First-principles data

| Compound | Symmetry | Functional | Average distance from the Pb site to its 2 nearest neighbors [angstrom] |
|---|---|---|---|
| monoclinic PbCd5Te6 | C2/m, #12 | DFT-r2SCAN | 3.172 |